DFT results

At the HSE12s level, a Bi(Sn) center (4-fold site) in SrPdAuSn2 [#67] (substituted fraction x = 1/12) shows a density of states within about 0.4 eV of the Fermi level of 0.369 states/eV per atom.